Calculated properties

Calculations on antiperovskite Er3InN (wavelength: 555, thickness: 200) with GGA-PBEsol yield a CIELAB a* of 2, a b* color value (+ yellow, − blue) of 2, a metric chroma (C*) of 3, a total solar absorptance of a smooth, flat surface of 50 %, a visible light transmittance of a film 200 nm thick of 0.00 % and a width of the hyperbolic energy window of 0.00 eV. With r²SCAN, we obtain for Ti3O4 in I4/mmm (wavelength: 633, thickness: 10) a CIELAB a* of -1, a b* color value (+ yellow, − blue) of 8, a metric chroma (C*) of 8, a total solar absorptance of a smooth, flat surface of 19 %, a visible light transmittance of a film 10 nm thick of 59 % and a width of the hyperbolic energy window of 0.59 eV. Calculations on beta-pyrochlore RbOs2O6 (wavelength: 633, thickness: 10) with GGA-PBEsol yield a CIELAB a* of 71, a b* color value (+ yellow, − blue) of -7, a metric chroma (C*) of 71, a total solar absorptance of a smooth, flat surface of 38 %, a visible light transmittance of a film 10 nm thick of 86 % and a width of the hyperbolic energy window of 0.00 eV. With r²SCAN, we obtain for Sc2AsTe in R-3m (wavelength: 633, thickness: 10) a CIELAB a* of 0.00, a b* color value (+ yellow, − blue) of -1, a metric chroma (C*) of 1, a total solar absorptance of a smooth, flat surface of 61 %, a visible light transmittance of a film 10 nm thick of 46 % and a width of the hyperbolic energy window of 0.36 eV. With r²SCAN, we obtain for Hf7N8 in P-1 (wavelength: 633, thickness: 10) a CIELAB a* of -1, a b* color value (+ yellow, − blue) of 57, a metric chroma (C*) of 57, a total solar absorptance of a smooth, flat surface of 39 %, a visible light transmittance of a film 10 nm thick of 69 % and a width of the hyperbolic energy window of 0.00 eV. Calculations on ScTi2O5 in C2/c (wavelength: 633, thickness: 10) with GGA-PBEsol yield a CIELAB a* of -2, a b* color value (+ yellow, − blue) of -6, a metric chroma (C*) of 6, a total solar absorptance of a smooth, flat surface of 76 %, a visible light transmittance of a film 10 nm thick of 87 % and a width of the hyperbolic energy window of 0.00 eV. With r²SCAN, we obtain for Sc3SiC in Pm-3m (wavelength: 365, thickness: 10) a CIELAB a* of 0.00, a b* color value (+ yellow, − blue) of 4, a metric chroma (C*) of 4, a total solar absorptance of a smooth, flat surface of 55 %, a visible light transmittance of a film 10 nm thick of 29 % and a width of the hyperbolic energy window of 0.00 eV. With r²SCAN, we obtain for Sc3ZrN4 in Cmmm (wavelength: 633, thickness: 10) a CIELAB a* of -7, a b* color value (+ yellow, − blue) of -29, a metric chroma (C*) of 30, a total solar absorptance of a smooth, flat surface of 48 %, a visible light transmittance of a film 10 nm thick of 93 % and a width of the hyperbolic energy window of 0.00 eV. Calculations on AlB2 in P6/mmm (wavelength: 215, thickness: 10) with r²SCAN yield a CIELAB a* of 5, a b* color value (+ yellow, − blue) of 13, a metric chroma (C*) of 14, a total solar absorptance of a smooth, flat surface of 23 %, a visible light transmittance of a film 10 nm thick of 59 % and a width of the hyperbolic energy window of 0.17 eV.